Simulation summary

crystal & space group & system & method & remark & computed electronic band gap [eV] & measured \\
\hline
orthorhombic ordered In0.75Al0.25P0.5As0.5 & Cmm2 & - & DFT (LDA) & - & 0.46 & - \\
rhombohedral Cd5Pb2S6Se & R3m & - & hybrid DFT (HSE06) & - & 1.74 & - \\
tetragonal Fe7Pd & I4/mmm & - & HSE12s & - & 0.00 & - \\
rhombohedral ScPd2Ga4 & R-3m & uniaxial strain ∥ [11-20]: -1% & DFT (r2SCAN) & - & 0.00 & - \\
Ge2Si5C & P3m1 & at 3 GPa & GFN1-xTB (tight binding) & - & 0.00 & - \\
tetragonal ordered HgSe0.5Te0.5 & P-4m2 & P-4m2 ordering, 33% unlike pairs & hybrid DFT (HSE06) & - & 0.00 & - \\
triclinic MnGe2O5 & P-1 & - & TPSSh & not the ground state & 1.84 & - \\
C22H14N2O2S & C2/c & +0.8% biaxial strain in the (100) plane & SCC-DFTB+LJ (tight binding) & - & 2.43 & - \\
Fe4CoPd3 & P4/mmm & - & DFT (r2SCAN) & - & 0.00 & - \\
orthorhombic PtS2 & Pnnm & - & mBEEF & - & 0.00 & PtS2 (P-3m1): band gap 0.95 eV \\
trigonal Ga2AlNP2 & P3m1 & - & HSEsol & - & 0.00 & - \\
V2TaGe6 & C222 & - & r2SCAN+SOC & - & 0.00 & - \\